PET-MAD-S 1.6 (machine-learned potential) predicts that a nanosheet of W2MoS3Se3 (+2.4% in-plane uniaxial strain perpendicular to the shortest lattice vector) has an energy relative to the unstrained cell of 6.757 meV/atom and a uniaxial stress, positive in tension of 2.849 N/m.
r2SCAN0 predicts that Al2GaNP2 in P3m1, #156 (P = 1.5 GPa) has a calculated smallest direct gap of 1.133 eV.
PBE0@PBE gives AlTaO4 in P-4m2 (at 4.5 GPa) a calculated band gap of 5.74 eV.
GFN1-xTB (tight binding) gives rock-salt silver monochloride (+0.75% [110] uniaxial strain) (remark: doubtful) a hole mass (harmonic mean over directions) of 0.938 m_e.
DFT (PBE) predicts that In2GaSb3 in P3m1, #156 (-3% [0001] uniaxial strain) has a calculated band gap of 0.00 eV.
DFT (PBE) gives W6Cr7 in R-3m, #166 (biaxial ε_∥ = -1.5%, (0001) plane) a strain normal to the (0001) plane of 1.300 %.
PBE0 gives Sb2SSeTe in R3m, #160 (remark: doubtful: the step to a band edge, which was taken from another method's bands, may not hold here) a calculated band gap of 0.81 eV.
r2SCAN+rVV10 predicts that HfSn2SiO8 in Cmm2, #35 (-1.5% [010] uniaxial strain) has a hole mass (harmonic mean over directions) of 1.663 m_e.